Calculated properties

PBEsol gives CsCl-type OsTi (remark: doubtful) a mean Fermi velocity of 6.857 10⁵ m/s. SCAN gives ordered In0.5Al0.5 (Pm-3m, no. 221) (remark: doubtful) a mean Fermi velocity of 15.48 10⁵ m/s. r2SCAN gives Eu2CdZn (P4/mmm) (at 3 GPa) a mean Fermi velocity of 2.528 10⁵ m/s and a largest spin moment on one atom of 6.499 μB. vdW-DF-cx gives Al3Ir (R-3m, no. 166) (remark: doubtful) a mean Fermi velocity of 6.290 10⁵ m/s. PBE predicts that MnRhCoSn (F-43m) (at 15 GPa) has a mean Fermi velocity of 6.588 10⁵ m/s and a largest spin moment on one atom of 3.284 μB. PBE predicts that In3Lu (Pm-3m, no. 221) (remark: doubtful) has a mean Fermi velocity of 7.631 10⁵ m/s. LDA gives AlCuO2 (P4/mmm, no. 123) a mean Fermi velocity of 1.821 10⁵ m/s. LDA predicts that Co2RuSi (Fm-3m) (on the lattice of Co2MnSi) (remark: doubtful) has a mean Fermi velocity of 1.655 10⁵ m/s and a spin polarisation near the Fermi level of -58.24 %. LDA (VWN) predicts that 4H-Ag (P63/mmc, no. 194) (initial space group P63/mmc) (remark: doubtful) has a mean Fermi velocity of 13.51 10⁵ m/s. PBEsol predicts that ordered Ta0.5Nb0.5P (Pmm2, no. 25) (remark: doubtful) has a mean Fermi velocity of 3.442 10⁵ m/s. LDA gives L12 SiNi3 (keeping the PtNi3 lattice) a mean Fermi velocity of 1.560 10⁵ m/s and a largest spin moment on one atom of 0.000 μB. PBE predicts that L12 AuCu3 (Pm-3m) (on the lattice of PdCu3) (remark: doubtful) has a mean Fermi velocity of 8.383 10⁵ m/s. LDA gives hcp Ni (P63/mmc, no. 194) (remark: doubtful) a mean Fermi velocity of 2.224 10⁵ m/s. PBE+D3 predicts that Se (C2/m, no. 12) (at 0.5 GPa) has a mean Fermi velocity of 6.226 10⁵ m/s. LDA predicts that BiPd (P63/mmc, no. 194) (remark: doubtful) has a mean Fermi velocity of 8.520 10⁵ m/s. PBE gives hcp Mg (P63/mmc, no. 194) (remark: doubtful) a mean Fermi velocity of 9.239 10⁵ m/s. LAK predicts that HfSi (Cmmm) (on the lattice of TiSi) has a mean Fermi velocity of 7.123 10⁵ m/s. LAK predicts that PtPdPI (P3m1, no. 156) (keeping the PdPtAsI lattice) (remark: doubtful) has a mean Fermi velocity of 3.313 10⁵ m/s. PBEsol gives MnPdAsCl (P3m1) (at 4 GPa) a mean Fermi velocity of 2.861 10⁵ m/s and a largest spin moment on one atom of 2.942 μB. PBEsol predicts that CeSb (Fm-3m, no. 225) (biaxial ε_∥ = +2%, (001) plane) has a mean Fermi velocity of 0.636 10⁵ m/s, a largest spin moment on one atom of 0.746 μB, an energy relative to the unstrained cell of 11.74 meV/atom and a mean in-plane stress, positive in tension of 2.963 GPa. Experiment gives unstrained CeSb (NaCl structure, Fm-3m) an ordered moment of 2.06 μB (for Ce). vdW-DF-cx gives ZrSe2 (Fm-3m, no. 225) a mean Fermi velocity of 3.118 10⁵ m/s. PBEsol gives AlZr (P-6m2) (remark: doubtful) a mean Fermi velocity of 3.614 10⁵ m/s. AM05 gives NaCl-type AgF a mean Fermi velocity of 2.108 10⁵ m/s. PBEsol predicts that CuAu I (biaxial ε_∥ = +0.5%, (001) plane) (remark: doubtful) has a mean Fermi velocity of 9.375 10⁵ m/s and an energy relative to the unstrained cell of 0.585 meV/atom.